DFT results

LAK run on HfWN2 (P-6), -0.8% biaxial strain in the (10-10) plane finished: electronic density of states near the Fermi level (within about 0.4 eV) = 0.145 states/eV per atom
r2SCAN+rVV10 run on Pt2Ni9Ge (P4/mmm) finished: electronic density of states near the Fermi level (within about 0.4 eV) = 0.985 states/eV per atom, spin polarization P close to the Fermi level = -59.14 %, maximum local spin moment = 0.889 μ_B